r²SCAN ΔSCF predicts that an O atom (neighbours Ga at 1.83 Å (which has 3 O), Zn at 1.99 Å (5 O), Zn at 2.07 Å (4 O), Zn at 2.14 Å (5 O); 2.78 Å from the defect) at interstitial H (charge -1; as H on metal; nearest metals Ga at 1.6 Å, Zn at 2.6 Å, Zn at 2.9 Å, Zn at 3.0 Å and Zn at 3.0 Å) in amorphous InGaZnO_x (In/Ga/Zn molar ratio 1/1/4) (remark: not checked against measurements; a learned potential made the glass; usually not the lowest form at this charge; without the cell's charged background, about 0.2 eV higher per unit of positive charge) has a core-level O 1s binding-energy shift (relative to its element's mean in the defect-free film) of -0.31 eV.
transition-state theory on optB88-vdW//r²SCAN+rVV10 gives the reaction HfCl4 → HfCl3* + Cl* at a full inhibitor layer of methanesulfonic acid (bound by MeSO3H → CH3SO3* + ½ H2; 6.1 per nm²), less one molecule per cell, on W(110) (clean surface) (1.48 nm² cell, gas at 10 Pa) (remark: not checked against measurements; from a constrained structure, not a true saddle; the inhibitors move aside, over an unknown barrier; the top may be a constrained point on the way into the layer; with estimated vibrations) a Arrhenius activation energy of the reaction from the adsorbed state (250 °C) of 0.87 eV, a log10 of the rate constant of the reaction from the adsorbed state in s⁻¹ (250 °C) of 5.1, a log10 of the reverse rate constant in s⁻¹ (250 °C) of 4.6 and a log10 of the forward rate per site in s⁻¹, ignoring the reverse reaction (250 °C) of 2.9.
r²SCAN-D4/SMD//B3LYP-D4 predicts that Si–Si bond rupture in aqueous medium with OH⁻ as the etching species (silicon represented by the cluster SiH2(OH)–SiF3) (3 further explicit waters, etchant at 1 mol/L, associative path) (remark: this method missed its lab check) has a Gibbs energy of the product complex relative to the separated reactants (25 °C) of -113.8 kJ/mol.
r2SCAN meta-GGA gives interstitial Cr at the perfect 60° dislocation in Si in Fd-3m (Burgers vector 1/2⟨110⟩, line along ⟨110⟩, glide plane (111), core structure: glide set, with a 5/7 ring and its core atoms paired along the line, one defect per 15.4 Å of line) a distance from Cr to its nearest atom (in the bulk, charge +1) of 2.47 Å, a Löwdin charge of Cr (in the bulk, charge +1) of 0.72 e and a Hirshfeld moment of Cr (in the bulk, charge +1) of 3.52 μB.